DFT results

hexagonal Mo₃PtS₈ (space group P-6m2, no. 187) by DFT (PBE) -> D(E) averaged from about 0.4 eV below to about 0.4 eV above E_F 0.249 states/eV per atom